Crystal, Space group, System, Method, "net atomic charge of Ni from Bader analysis, defect charge state +1 [e]", "net atomic charge of Ni from Bader analysis, defect charge state 0 [e]", "net atomic charge of Ni from Bader analysis, defect charge state -1 [e]"
MgZn₇Se₈, F4̄3m, "Ni_{Zn}, an ordered alloy, on the 24g site with 4 Se neighbours at a mean 2.46 Å", r²SCAN, 0.72, 0.73, 0.45